First-principles data

At the DFT-r2SCAN level, the (100) surface of Cs2SbOF5 (I4mm) (9.5 Å film) shows an electron affinity of 2.43 eV.
At the DFT-r2SCAN level, neutral antisite platinum on the cobalt sublattice (next to 8 Co and 4 Pt) in intermetallic RhCo₅Pt₂ (I4/mmm, No. 139) (32 atoms per supercell) shows a density of states within about 0.4 eV of the Fermi level of 0.882 states/eV per atom, a spin polarisation near the Fermi level of -60.89 %, a net spin moment of the cell of 44.41 μB and a largest spin moment on one atom of 2.071 μB.
According to DFT-PBEsol, RbLiSe (P4/nmm) has a lattice constant a of 4.566 Å, a lattice constant c of 7.436 Å, a density of 3.671 g/cm³, a mean distance to the nearest neighbour of 2.905 Å and a shortest distance between two atoms of 2.656 Å.
At the N12 level, intermetallic Pt₂Pd₂Ni₅ (C2/m, No. 12) shows a calculated band gap of 0.00 eV.
At the DFT-HSE06 level, the (100) surface of TeSe (P212121) (9.5 Å film) shows an electron affinity of 4.55 eV.
According to SCAN+rVV10, a (111)-oriented surface of rhodium aluminum boride (Rh₆Al₂B) (Fm3̄m, No. 225) (18.0 Å thin film) (remark: doubtful: it includes the strain energy of another functional's geometry) has a surface energy of 2.27 J/m².
According to Stillinger-Weber (force field), Cd2Hg4Zn6Te5Se7 (C2) has a shear modulus (Hill average) of 24.18 GPa, a Young's modulus (Hill average) of 63.70 GPa, a highest zone-centre vibration of the computed cell of 308.9 cm⁻¹, an energy of mixing from CdHg2Zn3Se6 and CdHg2Zn3Te6 in the Pmm2 structure of 11.34 meV/atom, a Poisson's ratio (Hill average) of 0.317 and a longitudinal speed of sound in a polycrystal of 3.712 km/s.
According to r2SCAN+rVV10, the Sn₂GeSi (001) surface (P2₁/m, No. 11) (H-capped slab of thickness 14.0 Å) has a calculated smallest direct gap of 0.598 eV.
According to DFT-HSE06, the intermetallic CaYAgAl (110) surface (F4̄3m, No. 216) (12.8 Å thin film) (remark: doubtful: it includes the strain energy of another functional's geometry) has a surface energy of 0.92 J/m².
At the DFT (LDA) level, a sheet of Ta3CSe3 (R-3) (1 layer) (remark: doubtful: it includes the strain energy of another functional's geometry) shows an energy of formation of -0.70 eV per atom.
At the DFT-r2SCAN level, Ir substituting for Co in NbCo4Cu (F-43m) (1 in 16) shows a lattice constant a of 6.675 Å, a mean distance from the doped site to its 6 nearest neighbours of 2.455 Å and a change in volume per atom of 1.966 %.
According to vdW-DF-C09, intermetallic SrMg₂Pt (Cmcm, No. 63) has a density of states within about 0.2 eV of the Fermi level of 0.534 states/eV per atom.
At the HSE12s level, the intermetallic Sr₂RhZn (112̄0) surface (R3m, No. 160) (6.5 Å thin film) (remark: doubtful: it includes the strain energy of another functional's geometry) shows a surface energy of 0.65 J/m².
At the DFT-HSE06 level, a thin film exposing the (010) face of potassium lithium antimonide (KLi₂Sb) (~14 Å thick, indexed on the ordered crystal's axes) shows a calculated band gap of 1.60 eV.
At the DFT-PBEsol level, calcium niobium oxide (CaNbO₃) (R3c, No. 161) shows a density of states within about 0.2 eV of the Fermi level of 0.332 states/eV per atom, a shear modulus (Hill average) of 62.04 GPa, a Young's modulus (Hill average) of 165.5 GPa, an elastic constant C11 of 295.5 GPa, an elastic constant C12 of 147.6 GPa and an elastic constant C13 of 138.1 GPa.
According to DFT-r2SCAN, the LaCo₂AsN (100) surface (Cmcm, No. 63) (3.7 Å thin film) has a density of states within about 0.2 eV of the Fermi level of 0.603 states/eV per atom, a spin polarisation near the Fermi level of 9.64 % and a largest spin moment on one atom of 1.116 μB.
According to DFT-r2SCAN, a (001)-oriented surface of scandium molybdenum oxide (Sc₂MoO₆) (P4₂/mnm, No. 136) (9.3 Å thin film) has an ionization potential of 4.82 eV.
According to MS-PBEl, a (100) film of PdCu8 (about 12 Å thick ({110} on the underlying cubic axes)) has a work function of 4.33 eV.
At the r2SCAN+SOC level, the Y₆P₅As (010) surface (C2/m, No. 12) (11.9 Å thin film) shows a density of states within about 0.2 eV of the Fermi level of 0.102 states/eV per atom.
According to DFT-PBEsol, Pd2Cu7Al3 (Imm2) has a density of states within about 0.4 eV of the Fermi level of 0.332 states/eV per atom.
At the MS2 level, chlorine substituting for sulfur in a sheet of SrS₂O₆ (strontium dithionate) (doped with 25% chlorine) (remark: doubtful) shows an ionization potential of 6.85 eV.
According to DFT-PBEsol, a (001)-oriented surface of titanium germanide (TiGe) (Cmcm, No. 63) (5.5 Å thin film) has a surface energy of 1.69 J/m².
At the r2SCAN+SOC level, the (11-20) surface of Y3C2 (R-3m) (9.0 Å film) shows a density of states within about 0.2 eV of the Fermi level of 0.339 states/eV per atom.
According to MACE-MPA-0 (machine-learned potential), Co substituting for Sb in rhombohedral Sb (R-3m) (1 in 32) has a substitution energy of 1.37 eV.